Simulation summary

tetragonal Ba2FeSnO6 (P4/mmm) was studied in r²SCAN+U, where its log-log slope of magnetic moment versus volume equals 0.34 and its incompressibility K equals 153 GPa.

Within r2SCAN, tetragonal CoPd5P (P4/mmm) is found to have a log-log slope of magnetic moment versus volume of -0.02 and an incompressibility K of 179 GPa.

Within r2SCAN, monoclinic LaCoSn (C2/m) is found to have a log-log slope of magnetic moment versus volume of 4.19 and an incompressibility K of 46.6 GPa.

Y3Sc3In2 (Pmmm) was studied in r2SCAN, where its log-log slope of magnetic moment versus volume equals 0.47 and its incompressibility K equals 55.1 GPa.

tetragonal Ni4Ir (I4/m) was studied in r2SCAN, where its log-log slope of magnetic moment versus volume equals 1.15 and its incompressibility K equals 238 GPa.

Hf3Fe2Ag (P4/mmm) was studied in r2SCAN, where its log-log slope of magnetic moment versus volume equals 2.32 and its incompressibility K equals 132 GPa.

hexagonal Ni5CuZn3 (P-62m) was studied in r2SCAN, where its log-log slope of magnetic moment versus volume equals 3.73 and its incompressibility K equals 173 GPa.

Within r2SCAN, monoclinic Zr3Fe4As4 (Pm) is found to have a log-log slope of magnetic moment versus volume of 0.96 and an incompressibility K of 117 GPa.

tetragonal Sc3VNi12 (P4/mmm) was studied in r2SCAN, where its log-log slope of magnetic moment versus volume equals 1.81 and its incompressibility K equals 177 GPa.

Within r2SCAN, Cu2MnGaSe4 (I-4) is found to have a log-log slope of magnetic moment versus volume of 0.50 and an incompressibility K of 65.3 GPa.

Within r2SCAN, tetragonal Zr6MnCu (I4/mmm) is found to have a log-log slope of magnetic moment versus volume of 1.42 and an incompressibility K of 95.0 GPa.

Cr5Al2C3 (R-3m) was studied in r2SCAN, where its log-log slope of magnetic moment versus volume equals 1.72 and its incompressibility K equals 171 GPa.

Within r²SCAN+rVV10, monoclinic Mn3AlTe6 (Pm) is found to have a log-log slope of magnetic moment versus volume of 0.30 and an incompressibility K of 29.3 GPa.

cubic Ti3Zn3C (Fd-3m) was studied in r2SCAN, where its log-log slope of magnetic moment versus volume equals 5.58 and its incompressibility K equals 140 GPa.

Within r2SCAN, hexagonal Sc3Co2RuSn3 (P-62m) is found to have a log-log slope of magnetic moment versus volume of 2.27 and an incompressibility K of 109 GPa.

tetragonal YMnB (P4/nmm) was studied in r²SCAN+rVV10, where its log-log slope of magnetic moment versus volume equals 0.73 and its incompressibility K equals 79.3 GPa.

Rh2Pt3Cu (P4/mmm) was studied in r2SCAN, where its log-log slope of magnetic moment versus volume equals 5.07 and its incompressibility K equals 242 GPa.

Within r2SCAN, cubic Zr3Al2N (P4132) is found to have a log-log slope of magnetic moment versus volume of 0.06 and an incompressibility K of 148 GPa.

VMnCo2 (P4/mmm) was studied in r2SCAN, where its log-log slope of magnetic moment versus volume equals 1.16 and its incompressibility K equals 158 GPa.

Within r2SCAN, EuTl3 (Pm-3m) is found to have a log-log slope of magnetic moment versus volume of 0.06 and an incompressibility K of 37.6 GPa.

MnFe2Zn6 (C2/m) was studied in r2SCAN, where its log-log slope of magnetic moment versus volume equals 0.54 and its incompressibility K equals 109 GPa.

Fe6Co (R-3) was studied in r2SCAN, where its log-log slope of magnetic moment versus volume equals 0.55 and its incompressibility K equals 180 GPa.

Within r2SCAN, tetragonal Fe4Ni5 (I4/mmm) is found to have a log-log slope of magnetic moment versus volume of 0.72 and an incompressibility K of 185 GPa.

NaTi5Se8 (C2/m) was studied in r2SCAN, where its log-log slope of magnetic moment versus volume equals 1.26 and its incompressibility K equals 51.0 GPa.